First-principles data

bare m-ZrO2(-111) surface, Si atom (in Br3Si; bonded to 3 Br, and to O of the surface) of reacted SiBr4 (split into Br3Si (on O and Zr) and Br (on Zr)), at a coverage of 0.75/nm²; r²SCAN ΔSCF on r²SCAN+rVV10 geometries (remark: its lab check passed, but had no case like this; other products may be lower); Si 2p3/2 core ionization energy (relative to the vacuum level of the surface with no adsorbate, calibrated using one experimental peak) 108.51 eV
non-crystalline Ta3N5, one Ar atom, deepest energy well in a single cell, centered 2.61 Å from the closest atom of the undisturbed matrix, with a closest contact of 2.70 Å between Ar and N; r²SCAN+rVV10 (remark: not checked against measurements; a learned potential made the glass; bonds of the glass change); solution energy (relative to the free gas, negative if bound) 1.15 eV; solution-energy zero-point correction ΔE_ZPE 0.03 eV
ferroelectric orthorhombic hafnium oxide, O self-interstitial, net magnetization 1 μB (q = -1), 0 μB (q = -2); DD-r²SCAN (remark: one charge is never the lowest (negative U); such barriers missed their lab check, and real ones can be far lower); classical e⁻ capture barrier (CCD curve crossing, q_initial = -1) 0.91 eV; electron capture barrier from Marcus theory (initial charge state -1) 1.23 eV; ΔEb for h⁺ capture (Marcus), initial charge state -2 0.04 eV
copper (space group No. 225), Co_Cu-B_i pair, 108-site supercell, pair separation 1.83 Å, 4 common host neighbors, B coordinated by 5 Cu; r²SCAN (remark: not checked against measurements; the lone B has another site of nearly the same energy; the functionals find different magnetic states; a lower filling of the d orbitals may be missing); binding energy Eb (positive values indicate an attractive interaction) 0.388 eV
silicon (space group No. 227), molybdenum interstitial at the 90° Shockley partial, Burgers vector 1/6⟨112⟩, line along ⟨110⟩, glide plane (111), core structure: glide set, with the single-period reconstruction, one defect per 15.4 Å of line; r²SCAN; shortest bond length of Mo at the dislocation core in the 0 charge state 2.33 Å; Loewdin partial charge of the molybdenum atom at the dislocation core, for overall defect charge 0 0.13 e; distance of the lowest-energy site from the dislocation core centre, charge state 0 1.0 Å; Voronoi excess volume, before segregation, of its most favourable core site at charge 0 2.1 %
cubic boron phosphide, Pt atom occupying a B lattice site; DD-RSH-CAM; ZPL energy for electron capture by the +1 charge state 1.12 eV; reorganization energy for electron capture by the q = +1 defect 0.11 eV; average phonon energy for electron capture in charge state +1 60 meV; HR factor S, lower limit (e⁻ capture, charge state +1) 1.9; configuration-coordinate crossing-point barrier for electron capture by the +1 charge state 2.22 eV; free-to-bound emission peak (radiative electron capture, initial q = +1) 1.01 eV
intermediate, Si-Ge cleavage in Si(GeH3)(OH)2-GeH3 by H2O (aq), cluster model of SiGe, 1 further explicit water, in pure water, direct path with no adduct; at this point: with the bond broken and a new group on the center; B3LYP-D4/C-PCM; Si-Ge bond distance (bond to the leaving group) 4.202 Å
the gas-phase oxidative addition Pt(CH3)2(CO)2 + HI → PtH(CH3)2I(CO)2; ωB97X-D3(BJ) (remark: the path may end in a higher isomer of the product); I···H separation in the product after cleavage of this bond 4.27 Å; Mayer bond order (MBO) of the cleaved I–H bond in the product 0.15; r_Pt–I (new bond, product geometry) 2.71 Å; Mayer's bond order for the new platinum-iodine bond in the reaction product 0.62; r_Pt–H (new bond, product geometry) 1.57 Å; Mayer's bond order for the new platinum-hydrogen bond in the reaction product 0.78
dicobalt silicide (space group No. 62), anti-site disordering, chemical long-range order 0.74 (1 ordered, 0 random), started with aligned moments, static atoms, averaged over all directions; PBEsol + Kubo-Greenwood (remark: not checked against measurements; may be somewhat high, as the method gives the perfect crystal a resistivity too; the host has few or slow carriers, so it may be off severalfold; any ferromagnetism of this host is weak, and may not be real); residual resistivity ρ_↑ of the spin channel parallel to the initial magnetic moments 250 μΩ cm; residual resistivity ρ_↓ of the spin channel antiparallel to the initial magnetic moments 440 μΩ cm
gaseous GeF(hmds), name: (bis(trimethylsilyl)amido)fluorogermanium; G0W0@ωB97X-D3(BJ)//ωB97X-D3(BJ); ionization energy of occupied level 7, counted from the highest, degenerate levels grouped 13.2 eV; ionization energy of occupied level 8, counted from the highest, degenerate levels grouped 13.2 eV; ionization energy of occupied level 9, counted from the highest, degenerate levels grouped 13.3 eV; ionization energy of occupied level 10, counted from the highest, degenerate levels grouped 13.6 eV; ionization energy of occupied level 11, counted from the highest, degenerate levels grouped 13.8 eV; ionization energy of occupied level 12, counted from the highest, degenerate levels grouped 14.0 eV
In-Ga-Zn oxide (amorphous, 1:3:6 metal atomic ratio), Zn atom (neighbours O at 1.83 and 1.87 Å; nearest metal Ga at 2.62 Å; 2.04 Å from the defect) at an O vacancy holding one H (charge 0; as H on metal; the missing O was bonded to 2 Ga and 2 Zn; nearest metals Zn at 2.0 Å, Zn at 2.1 Å, Ga at 2.1 Å, Ga at 2.3 Å and Zn at 3.1 Å); r²SCAN (remark: not checked against measurements; a learned potential made the glass; the isotropic part lacks core polarization; this form is never the stable one in HSE06); Fermi contact term a_iso for ⁶⁷Zn 165 MHz; principal ⁶⁷Zn HFCC (smallest in magnitude) 148 MHz; intermediate-magnitude principal value of the ⁶⁷Zn hyperfine tensor 159 MHz; ⁶⁷Zn hyperfine principal value (largest in magnitude) 187 MHz
gallium nitride, defect pair of a Fe atom occupying a Ga lattice site and a P atom occupying a N lattice site, charge -1, spin 2, about Cs symmetry, nucleus: Ga with 4 N at 1.90 to 1.96 Å, 3.22 Å from the atom with the most spin, mean of 2 alike; DD-PBE0 on HSE06 geometries (remark: the isotropic part lacks core polarization); ⁶⁹Ga isotropic hyperfine coupling 11.3 MHz; ⁶⁹Ga anisotropic hyperfine parameter b (A∥ = a + 2b) 0.76 MHz
a regular Si-Si bond with added NH near the interface of SiO2 on Si0.75Ge0.25(001) strained to Si, 1.6 Å into the Si0.75Ge0.25 from interface 1; HSE06 (remark: one site in one model; a lower structure may be missing; not checked against measurements); passivation ΔE referenced to molecular N2 and H2, midgap Fermi level of Si0.75Ge0.25, negative if exothermic -1.18 eV; passivation reaction energy (negative if exothermic) from NH3, releasing H2 (Fermi level at mid-gap of Si0.75Ge0.25) -0.07 eV
amorphous In-Ga-Zn oxide (In:Ga:Zn = 5:1:6), Zn atom (neighbours O at 1.90, 1.96, 1.98 and 1.98 Å; nearest metal In at 3.06 Å; 2.43 Å from the defect) at interstitial H (charge +1; as a hydroxyl; nearest metals Zn at 2.4 Å, Zn at 2.4 Å, In at 2.6 Å, Ga at 2.7 Å and In at 2.9 Å); LAK on r²SCAN geometries (remark: such values missed their lab check; a learned potential made the glass); zinc-67 quadrupolar coupling C_Q 10.5 MHz; quadrupolar asymmetry 0.45
(Zn, Ti) co-doped layered hexagonal AlN with 16.7% Zn and 16.7% Ti on the cation sites, layers held flat, Al32Zn8Ti8N48 SQS supercell, one configuration, coherent with wurtzite (0001) at -2% biaxial strain; r²SCAN+rVV10 (remark: not checked against measurements); lattice constant a 3.100 Å; lattice parameter c 4.644 Å
aqueous cleavage of the B-O bond of [BF3-OSiH3]⁻ (a cluster model of borosilicate glass) by acid hydrolysis with H3O⁺, direct mechanism with no adduct intermediate, 3 additional explicit waters, etchant concentration 1 mol/L; ωB97M-V/C-PCM//B3LYP-D4 (remark: this method missed its lab check; the change with temperature is unreliable); decadic logarithm of the Eyring–Polanyi rate per bond in s⁻¹ at 80 °C with etchant at 1 mol dm⁻³ -1.1; decadic logarithm of the Eyring–Polanyi rate per bond in s⁻¹ at 160 °C with etchant at 1 mol dm⁻³ 0.2
a shorted capacitor of polar (Pca21) Hf0.5Zr0.5O2 (001) between Ti-ended TiN(111) electrodes, 8 cation planes thick, ordered alloy, rock-salt TiN strained to fit the film, abrupt single-domain model, polarization counted from cubic fluorite, with Pt in place of the metal of the electrode's first plane at its top interface, polarized away from the top interface; spin-polarized r²SCAN+rVV10 on geometries relaxed without spin (remark: the same calculation in HSE06 missed its lab check; an electrode reconstructed; the film became distorted at an interface); conduction-band offset from the electrode Fermi level (P away from the interface) 2.60 eV; conduction-band offset from the electrode Fermi level (P toward the interface) 0.55 eV; hole Schottky barrier height with polarization pointing away from the interface 1.97 eV; hole Schottky barrier height with polarization pointing toward the interface 4.02 eV
A-lanthanum oxide, Sn atom occupying a La lattice site, charge 0, spin 1/2, about C3v symmetry, nucleus: La with 7 O at 2.38 to 2.76 Å, 5.33 Å from the atom with the most spin, mean of 3 alike; HSE06 (remark: this charge is never the stable one; the isotropic part lacks core polarization); smallest-magnitude principal value of the ¹³⁹La hyperfine tensor 7.32 MHz; intermediate-magnitude principal value of the ¹³⁹La hyperfine tensor 7.37 MHz; largest-magnitude principal value of the ¹³⁹La hyperfine tensor 7.85 MHz
4H-SiC (space group P63mc), interstitial H next to interstitial O, net spin 1 μB at charge 0 and 0 μB at charge -1, in a metastable form at charge 0; DD-r²SCAN (remark: one charge is never the lowest (negative U); from an extrapolated curve; such barriers missed their lab check, and real ones can be far lower); height of the crossing point above the initial-state minimum in the configuration coordinate diagram, hole capture at q = -1 0.08 eV
clean Mo(100) + 2.5 F/nm², recoil ejection of Mo from the surface, outward normal recoil of Mo (9 Mo-Mo, 1 Mo-F surface bonds, depth 1.70 Å below the top atom), cell area 0.79 nm², 0 K; r²SCAN+rVV10 on r²SCAN geometries (remark: the same calculation in r2SCAN missed its lab check on differences between elements' cohesive energies); energy to remove a neutral Mo atom to infinity without relaxation 7.55 eV
the fourth transition state in the aqueous cleavage of the Si-O bond of Si-OH at a corner of the cage Si4O6, whose other corners bear H (a cluster model of SiO2) by acid hydrolysis with H3O⁺, 3 further explicit waters, etchant at 1 mol/L, associative path; at this point: Si-O breaks; ωB97M-V/SMD//B3LYP-D4; WBI of the Si–O bond to the leaving group 0.15; intrinsic atomic orbital (IAO) charge on the Si center 1.91 e; IAO partial charge of the leaving oxygen atom -0.75 e
Ca adatom on a free-standing 1H-WSe2 monolayer containing a single top-layer Se vacancy; HSE06+rVV10 on r²SCAN+rVV10 geometries (remark: not checked against measurements); activation energy for passing through the sheet from above, starting from the landing site 6.12 eV; penetration barrier from below, relative to the landing site 4.24 eV
HfZrO4 (space group Pc), S on O's site, on the O site with 2 Hf + 2 Zr neighbours at a mean 2.19 Å, net spin 1 μB at charge +5 and 0 μB at charge +4, in a metastable form at charge +4; HSE06 + one-dimensional multiphonon theory (remark: it has rearranged away from the named sites; one charge is never the lowest (negative U); an unsure charge correction; one vibration describes it poorly; a lower structure may be missing; the host also self-traps holes; the repulsion is overstated; such values missed their lab check badly, and real capture can be far faster); σp (direct multiphonon, 300 K, q = +4) 6.5e-22 cm²; σp (direct multiphonon, 150 K, q = +4) 2e-24 cm²; σp (direct multiphonon, 450 K, q = +4) 1.1e-20 cm²; nonradiative hole capture coefficient at room temperature, direct multiphonon emission, for a centre initially in charge state +4 4.8e-15 cm³/s; activation energy of the hole capture cross section near 300 K for charge state +4 0.20 eV
gallium antimonide (space group No. 216), compressive loading in the [110] direction, uniaxial stress state; r²SCAN; length of the most stretched Ga–Sb bond at 0% compressive strain 2.657 Å; length of the most stretched Ga–Sb bond at 0.8% compressive strain 2.656 Å; length of the most stretched Ga–Sb bond at 2% compressive strain 2.655 Å; length of the most stretched Ga–Sb bond at 4% compressive strain 2.652 Å; length of the most stretched Ga–Sb bond at 6% compressive strain 2.649 Å; length of the most stretched Ga–Sb bond at 8% compressive strain 2.646 Å
greenockite (cadmium sulfide), Ir atom occupying a Cd lattice site; HSE06 (remark: spin-orbit coupling matters here, and is left out; less sure for a partly filled d or f shell); (+2/+1) defect level above the top of the valence band 0.42 eV; (+2/+1) defect level below the bottom of the conduction band 1.81 eV; (+1/0) defect level above the top of the valence band 0.97 eV; (+1/0) defect level below the bottom of the conduction band 1.25 eV
Sb-doped α-Ga2O3 (space group R-3c), 1.56% Sb on the Ga sublattice, 6.5×10²⁰ cm⁻³, periodically repeated neutral dopants, lattice constants fixed at the undoped r2SCAN values, no SOC; r²SCAN (remark: not checked against measurements); calculated mean energy of the in-gap dopant band (VBM = 0) 2.53 eV; calculated onset of the in-gap impurity band (VBM set to zero) 2.43 eV; calculated E_top − E_VBM for the impurity band in the gap 2.55 eV; in-gap impurity band filling 100 %; Sb contribution to the impurity band in the band gap 34 %; total projected weight of the in-gap impurity states on Sb's neighbors 52 %
beta-silicon nitride, defect pair of a Mg atom occupying a Si lattice site and H in an interstitial position, net magnetization 1 μB (q = -2), 0 μB (q = -3); DD-r²SCAN (remark: one charge is never the lowest (negative U); it has rearranged away from the named sites; the pair isn't bound at some charges; one vibration describes it poorly; such barriers missed their lab check, and real ones can be far lower); classical e⁻ capture barrier (CCD curve crossing, q_initial = -2) 0.40 eV; electron capture barrier from Marcus theory (initial charge state -2) 0.05 eV; ΔEb for h⁺ capture (Marcus), initial charge state -3 0.59 eV
dissociation of adsorbed CN into adsorbed C and N atoms on the Si/Ti-terminated Ti5Si3(0001) surface; harmonic transition-state theory on optB88-vdW//rev-vdW-DF2 (remark: the same calculation in rev-vdW-DF2 missed its lab check on barriers; the program warned about an electronic state; an adsorbed atom has sunk below the surface); base-10 logarithm of the per-site reverse rate constant in s⁻¹ at 300 °C and unit coverages -45.8
amorphous In-Ga-Zn oxide (In:Ga:Zn = 2:1:1), O atom (bonded to 4 In; 2.60 Å from the defect) at interstitial H (charge +1; as a hydroxyl; nearest metals In at 2.5 Å, In at 2.5 Å, Ga at 2.5 Å, Ga at 2.5 Å and In at 2.9 Å); HSE06 on r²SCAN geometries (remark: such values missed their lab check; a learned potential made the glass); C_Q (e²qQ/h) of ¹⁷O 3.29 MHz
tantalum carbide (space group No. 225), freestanding 1.27-nm-diameter nanowire oriented along the [110] direction, 36 atoms per unit cell, composition Ta18C18; PBEsol + non-self-consistent spin-orbit coupling on rescaled r²SCAN geometries (remark: functionals differ widely on its moments; its moments gain little, and may vanish with more k-points); N(EF) 0.375 states/(eV atom)
the reaction CH3OH* → CH2OH* + H* on Ru(0001) precovered with 1.3 (Cp) per nm², 1.59 nm² cell; rev-vdW-DF2 (remark: this method missed its lab check on clean surfaces' barriers; the clean surface's cell may differ in width); coverage-induced shift of the transition-state energy from its clean-surface value, both relative to the gas phase 0.11 eV
the gas-phase silylation Ni(acac)2 + SiH2Cl2 → Ni(SiHCl2)(acac) + Hacac, Hacac: acetylacetone (enol), acac: acetylacetonate; r²SCAN-D4//ωB97X-D3(BJ) (remark: not checked against measurements; the saddle lies below the separated products; a ground state's spin is unsure); enthalpy of the singlet transition state relative to the separated reactants at 298 K 80.0 kJ/mol